| Crystal | Theory | Remark | Result |
|---|---|---|---|
| H interstitial in amorphous In-Sb-O (In:Sb = 5:1) | HSE06 (relaxed in HSE06) | a learned potential made the glass; not checked against measurements; in r2SCAN it would probably ionise first at some sites | SD over sites of the lowest one-hop barrier, H moving among the metal atoms, q = -1 0.19 eV |
| amorphous InGaZnO<sub>4</sub> with one O atom replaced by Cl | r²SCAN | a learned potential made the glass; not checked against measurements; a lower hop is often missed; one hop doesn't show how mobile it is | standard deviation across sites of the lowest single-hop activation energy of Cl, charge +1 0.90 eV |
| H_i in a-In-Sn-Zn-O (In:Sn:Zn = 3:1:2) | HSE06 (relaxed in HSE06) | a learned potential made the glass; not checked against measurements; in r2SCAN it would probably ionise first at some sites; a larger cell would probably lower r2SCAN's barrier at some sites | SD over sites of the lowest one-hop barrier, H moving among the metal atoms, q = -1 0.52 eV |
| F_i in a-In-Ga-Zn-O (In:Ga:Zn = 3:1:2) | HSE06 | a learned potential made the glass; not checked against measurements; a lower hop is often missed; one hop doesn't show how mobile it is | standard deviation across sites of the lowest single-hop activation energy of F, charge -1 0.46 eV |
| F_i in a-In-Ga-Zn-O (In:Ga:Zn = 2:2:1) | r²SCAN | a learned potential made the glass; not checked against measurements; a lower hop is often missed; one hop doesn't show how mobile it is | standard deviation across sites of the lowest single-hop activation energy of F, charge -1 0.46 eV |
| Cl_i in a-In-Ga-Zn-O (In:Ga:Zn = 10:1:1) | r²SCAN | a learned potential made the glass; not checked against measurements; a lower hop is often missed; one hop doesn't show how mobile it is | standard deviation across sites of the lowest single-hop activation energy of Cl, charge -1 0.64 eV |
| F_O in amorphous In-Zn oxide (In:Zn = 5:1) | HSE06 (relaxed in HSE06) | a learned potential made the glass; not checked against measurements; a lower hop is often missed; one hop doesn't show how mobile it is; the sites that gave a value needn't be typical | standard deviation across sites of the lowest single-hop activation energy of F, charge +1 0.51 eV |
| O vacancy with one H inside, in amorphous SnZnO (cation ratio Sn:Zn = 1:1) | HSE06 | a learned potential made the glass; not checked against measurements; in r2SCAN it would probably ionise first at some sites | site-to-site spread (SD) of the lowest single-jump barrier, metal-site H to OH, q = +1 0.37 eV |
| H interstitial in amorphous In-Ti-O (In:Ti = 5:1) | HSE06 | a learned potential made the glass; not checked against measurements; in r2SCAN it would probably ionise first at some sites | SD over sites of the lowest one-hop barrier, H moving among the metal atoms, q = -1 0.32 eV |
| hydrogen interstitial in a-SnO<sub>2</sub> | DD-PBE0 | a learned potential made the glass; not checked against measurements; only 6 of 18 sites gave a value; in r2SCAN it would probably ionise first at some sites | SD over sites of the lowest one-hop barrier, H moving among the metal atoms, q = -1 0.73 eV |
| H interstitial in amorphous In-Mg-O (In:Mg = 5:1) | DD-PBE0 | a learned potential made the glass; not checked against measurements | standard deviation among sites of the lowest single-hop oxygen-to-oxygen proton hopping barrier, charge state +1 0.16 eV |
| H_i in a-In-Mg-Zn-O (In:Mg:Zn = 3:1:2) | HSE06 (relaxed in HSE06) | a learned potential made the glass; not checked against measurements; in r2SCAN it would probably ionise first at some sites | SD over sites of the lowest one-hop barrier, H moving among the metal atoms, q = -1 0.35 eV |